First-principles data

When a Pca2_1 ZrO<sub>2</sub> (100) slab in vacuum (6 cation layers) (c-polar, clean 1×2 slab cell, 1 Sn substituting Zr per 51 Å² cell, dopants mid-film) is calculated with r2SCAN on r2SCAN+rVV10 geometries (remark: not checked against measurements; the doped film is only metastable), the solution energy (taking up rutile SnO2 and giving off monoclinic ZrO2) is 0.265 eV per Sn and the absolute change in vacuum-level offset upon doping is 0.20 eV.